L12 Ag3In by DFT-LDA -> N(E) within ~0.2 eV of EF 0.282 states/eV per atom, mean magnitude of the group velocity on the Fermi surface 12.54 10⁵ m/s
TaNiAgAl (F-43m, #216) by DFT (r2SCAN) -> N(E) within ~0.2 eV of EF 0.479 states/eV per atom, mean magnitude of the group velocity on the Fermi surface 4.616 10⁵ m/s
Mg6AgGa2 (P-62m) by WC -> N(E) within ~0.2 eV of EF 0.376 states/eV per atom
ZrSi3C2Ge2 (Cm, #8), at a pressure of 1.5 GPa by DFT (PBEsol) -> N(E) within ~0.2 eV of EF 0.129 states/eV per atom
Au8Li (I4/mmm, #139) by DFT (r2SCAN) -> N(E) within ~0.2 eV of EF 0.272 states/eV per atom
BaSn5 (P6/mmm, #191) by WC (remark: doubtful) -> N(E) within ~0.2 eV of EF 0.421 states/eV per atom
ReCoGe (P-62m, #189), using the MnCoGe cell parameters by DFT-LDA -> N(E) within ~0.2 eV of EF 1.163 states/eV per atom, largest local magnetic moment (spin contribution) 0.000 Bohr magnetons
Cr4BC (I422, #97), (001)-plane biaxial strain: +1.6% by DFT (PBEsol) -> N(E) within ~0.2 eV of EF 0.867 states/eV per atom, total energy per atom referenced to zero strain 8.189 meV/atom, average in-plane stress (tensile positive) 9.052 GPa
MgSnBi2 (P4/mmm) by hybrid DFT (HSE06) (remark: doubtful) -> N(E) within ~0.2 eV of EF 0.416 states/eV per atom, mean magnitude of the group velocity on the Fermi surface 9.928 10⁵ m/s
In2O2Te (I4/mmm, #139), using the Bi2O2Te cell parameters by hybrid DFT (HSE06) -> N(E) within ~0.2 eV of EF 0.229 states/eV per atom
PtVMoS6 (Cm, #8) by rev-vdW-DF2 -> N(E) within ~0.2 eV of EF 0.333 states/eV per atom
BaCu3O4 (Cmmm), +1.5% uniaxial strain along [001] by DFT (PBEsol) -> N(E) within ~0.2 eV of EF 0.338 states/eV per atom, spin polarisation near the Fermi level 1.43 %, stress along the uniaxial loading direction (positive for tension) 0.877 GPa
Hg2TeS (P4/mmm, #123) by DFT (PBEsol) -> N(E) within ~0.2 eV of EF 0.467 states/eV per atom, mean magnitude of the group velocity on the Fermi surface 6.923 10⁵ m/s
Ba2PtNiS6 (Fm-3m), at 3 GPa by LAK -> N(E) within ~0.2 eV of EF 1.012 states/eV per atom
Co4Pd3Mn2 (C2/m, #12) by hybrid DFT (HSE06) -> N(E) within ~0.2 eV of EF 0.254 states/eV per atom, spin polarisation near the Fermi level -19.13 %, largest local magnetic moment (spin contribution) 3.997 Bohr magnetons
AlBiS (Cmc2_1, #36), -3% (001) biaxial strain, out-of-plane dimension fixed by DFT-LDA -> N(E) within ~0.2 eV of EF 0.127 states/eV per atom
CoNi2Ga3 (P4/mmm, #123) by WC -> N(E) within ~0.2 eV of EF 0.546 states/eV per atom
CrV3P4 (Pm, #6), (001)-plane biaxial strain: -2% by vdW-DF-cx (remark: doubtful: the average over energy may be far from the value at the Fermi level itself, and can even change the other way) -> N(E) within ~0.2 eV of EF 0.540 states/eV per atom
PtTa2S2Se4 (P3m1, #156), using the HfTa2S2Se4 cell parameters by r²SCAN+rVV10 -> N(E) within ~0.2 eV of EF 0.723 states/eV per atom
MoFe2Pt3 (P4/mmm, #123), (001)-plane biaxial strain: -2.4% by DFT (r2SCAN) -> N(E) within ~0.2 eV of EF 0.513 states/eV per atom, spin polarisation near the Fermi level -30.27 %, largest local magnetic moment (spin contribution) 3.311 Bohr magnetons
MgScSn6 (P4/mmm) by DFT (r2SCAN) (remark: doubtful) -> N(E) within ~0.2 eV of EF 0.393 states/eV per atom
ZrTaSnS6 (Cm), -0.5% biaxial strain in the (001) plane by DFT-LDA -> N(E) within ~0.2 eV of EF 0.258 states/eV per atom
HfNi2Zn (P4/mmm, #123) by DFT (PBEsol) -> N(E) within ~0.2 eV of EF 0.637 states/eV per atom, mean magnitude of the group velocity on the Fermi surface 4.055 10⁵ m/s, Hill-averaged shear modulus GH 53.62 GPa, VRH Young's modulus 144.8 GPa, single-crystal elastic constant C11 196.9 GPa, single-crystal elastic constant C12 139.0 GPa
Y2Cu2Te (P-6m2, #187) by MS2 -> N(E) within ~0.2 eV of EF 0.603 states/eV per atom